Simulation summary

substitutional W on the Al site at the Σ3 (111)[11̄0] symmetric tilt grain boundary of CsCl-type RhAl, solute concentration at the boundary of 1 atom/0.61 nm² by PBEsol (remark: not checked against measurements) => E_seg,min (from a substitutional site in bulk RhAl, negative if bound) -0.46 eV